[r²SCAN] La3Cu2Sn2 (Immm), (101) surface, ending in La over La and Sn: work function Φ = 2.77 eV